Calculated properties

A C atom (in C11H19O2Ti; bonded to 3 C and Ti; one of 5 alike) of the adsorbed product of the step O-Ti(C5Me5)(OMe)2* + H2O → O-Ti(C5Me5)(OH)(OMe)* + MeOH (earlier: Ti(C5Me5)(OMe)3 binds at O-H and loses OMe as MeOH) on hydroxylated anatase TiO₂(001) surface (4.7 terminal OH/nm²) (adsorbed at an areal density of 0.78/nm²) was studied in r2SCAN+rVV10 (remark: the real surface's full reconstruction is left out; the product may have lower forms), where its minimum C–C bond length equals 1.41 Å, its longest C–C bond equals 1.49 Å, its length of the C–Ti bond equals 2.41 Å and its height above the topmost non-hydrogen atom of the adsorbate-free surface equals 3.2 Å.